Simulation summary

the MgZn2Se2Te(100) surface (#44) (4.1 Å film) was studied in PBEsol, where its EA equals 3.22 eV.

A sheet of CrPO5 (P4/n) (2 layers) was studied in optPBE-vdW, where its EA equals 6.18 eV.

the Bi2InS4I(010) surface (#12) (5.9 Å film) was studied in LDA, where its EA equals 4.39 eV.

Within LDA, the ordered In0.5Ga0.5F3(11-20) surface (#148) (12.9 Å film) is found to have an EA of 6.86 eV.

Within vdW-DF-cx, a (110) slab of Cd2SnO4 (cadmium orthostannate) (#55) (9.7 Å film) is found to have an EA of 5.02 eV.

The (10-11) surface of CaTiO3 (R-3) (4.4 Å film) was studied in r²SCAN, where its EA equals 1.23 eV.

Within PBEsol, a two-dimensional structure of SnTeS4 is found to have an EA of 5.19 eV.

Within HSEsol+SOC, the CsTiSeS2(100) surface (#2) (5.4 Å film) is found to have an EA of 3.27 eV.

A (010) film of SrSn2Se3 (about 11 Å thick (on the ordered crystal's own axes)) was studied in WC, where its EA equals 3.68 eV.

Within r²SCAN, a (010) slab of Mn2GeO4 (manganese orthogermanate) (#55) (13.9 Å film) (remark: not the ground state) is found to have an EA of 3.67 eV.

The (11-20) surface of MgAuP (P3m1) (4.1 Å film) was studied in PBEsol, where its EA equals 4.21 eV.

The (11-20) surface of SrZnSi (P63/mmc) (8.5 Å film) was studied in TASK, where its EA equals 2.46 eV.